According to TASK, the (11-20) surface plane of AuAgCs$_2$Te$_2$ in No. 187 (4.7 Å thick film) has a CBM depth below vacuum of 0.8 eV.
According to GGA-PBEsol, the (100) surface plane of SnCd$_3$Se$_4$ in No. 121 (15.6 Å thick film) has a CBM depth below vacuum of 4.9 eV.
At the LDA level, the (101) surface plane of Ag$_2$HgI$_4$ (silver tetraiodomercurate) in No. 121 (11.3 Å thick film) shows a CBM depth below vacuum of 4.4 eV.
At the r²SCAN level, the (10-10) surface plane of Sn$_2$CaTe$_3$ in No. 164 (15.4 Å thick film) shows a CBM depth below vacuum of 4.0 eV.
According to HSE, the (100) surface plane of IrAsTe in No. 14 (12.4 Å thick film) has a CBM depth below vacuum of 4.2 eV.
At the r²SCAN level, the (100) surface plane of GaCsSe$_2$ in No. 15 (10.5 Å thick film) shows a CBM depth below vacuum of 2.5 eV.
According to HSE, the (110) surface of B4CO4 in I-4 (8.1 Å film) has a CBM depth below vacuum of 2.3 eV.
According to HSE06+D3, an ultrathin sheet of VMgI$_4$ in No. 10 (layer count 2) has a CBM depth below vacuum of 2.8 eV.
At the GGA-PBEsol level, the (010) surface of Ga2Ge2O7 in P21/c (4.9 Å film) shows a CBM depth below vacuum of 5.6 eV.
At the HSE level, the (001) surface plane of PbO$_2$ (lead dioxide) in No. 62 (5.6 Å thick film) shows a CBM depth below vacuum of 7.1 eV.
According to N12-SX, a slab model of the (10-10) surface of AlSiO$_3$ (thickness ≈ 8 Å, indices referred to the ordered cell, Se substituted for the outermost O) has a CBM depth below vacuum of 2.1 eV.
According to BEEF-vdW, the (100) surface of Cd2Hg2ZnTe5 in I-4m2 (6.8 Å film) has a CBM depth below vacuum of 4.3 eV.
According to LDA, the (010) surface of Ga3Al2PAs4 in Cm (6.0 Å film) has a CBM depth below vacuum of 5.1 eV.
According to GGA-PBEsol, the (010) surface plane of GaIn$_3$P$_3$Sb in No. 38 (8.4 Å thick film) has a CBM depth below vacuum of 4.2 eV.
At the MGGAC level, the (010) surface plane of SrN$_6$ in No. 70 (14.4 Å thick film) shows a CBM depth below vacuum of 1.8 eV.
According to GGA-PBEsol, the (110) surface plane of SnGa$_2$Te in No. 122 (8.7 Å thick film) has a CBM depth below vacuum of 4.0 eV.